First-principles data

When a manganese substitutional on copper in orthorhombic SrCuO$_{2}$ (1/8 substitution) is calculated with PBEsol, the electronic DOS in a window of about ±0.4 eV centered on the Fermi energy is 0.215 states/eV per atom and the highest spin magnetic moment among all atomic sites is 3.082 Bohr magnetons.
When the neutral nitrogen vacancy (site 3 of 5) in Hf$_{3}$Nb$_{4}$C$_{2}$N$_{5}$ (Cm, No. 8) (42-site supercell) is calculated with r²SCAN+SOC, the electronic DOS in a window of about ±0.4 eV centered on the Fermi energy is 0.324 states/eV per atom.
When a neutral La-on-Nb antisite in LaNb2Al4 (I4/mmm) (28-atom cell) is calculated with r2SCAN, the electronic DOS in a window of about ±0.4 eV centered on the Fermi energy is 0.585 states/eV per atom.
When tantalum niobium boride (TaNb$_{2}$B$_{4}$) (Immm, No. 71) is calculated with PBEsol, the electronic DOS in a window of about ±0.4 eV centered on the Fermi energy is 0.290 states/eV per atom.
When a tin substitutional on molybdenum in A15 Mo$_{3}$Al (Pm-3n, No. 223) (1/24 substitution) is calculated with r²SCAN+SOC, the electronic DOS in a window of about ±0.4 eV centered on the Fermi energy is 0.488 states/eV per atom.
When a neutral copper-on-gold antisite defect in AuCuSn$_{3}$ intermetallic (P-1, No. 2) (30-site supercell) is calculated with PBEsol, the electronic DOS in a window of about ±0.4 eV centered on the Fermi energy is 0.430 states/eV per atom.
We ran r²SCAN+SOC on an antimony substitutional on molybdenum in WC-type molybdenum mononitride (12.5% Sb substitution) and found that its electronic DOS in a window of about ±0.4 eV centered on the Fermi energy is 0.469 states/eV per atom.
When a silver substitutional on indium in WIr$_{2}$In intermetallic (P4/mmm, No. 123) (1/8 substitution) is calculated with HSE06, the electronic DOS in a window of about ±0.4 eV centered on the Fermi energy is 0.378 states/eV per atom.
We ran LDA on a mercury substitutional on aluminum in NiAs-type aluminum arsenide (1/18 substitution) and found that its electronic DOS in a window of about ±0.4 eV centered on the Fermi energy is 0.245 states/eV per atom.
When calcium palladium silicide (Ca$_{2}$Pd$_{2}$Si) (Fdd2, No. 43) is calculated with optB88-vdW, the electronic DOS in a window of about ±0.4 eV centered on the Fermi energy is 0.417 states/eV per atom.
When an arsenic substitutional on phosphorus in magnesium platinum phosphide (MgPt$_{5}$P) (P4/mmm, No. 123) (1/4 substitution) is calculated with LAK, the electronic DOS in a window of about ±0.4 eV centered on the Fermi energy is 0.386 states/eV per atom.
We ran WC on a neutral indium-on-gold antisite defect (site 1 of 5) in Au$_{12}$CuIn$_{3}$ intermetallic (P4/mmm, No. 123) (32-site supercell) (remark: doubtful) and found that its electronic DOS in a window of about ±0.4 eV centered on the Fermi energy is 0.341 states/eV per atom.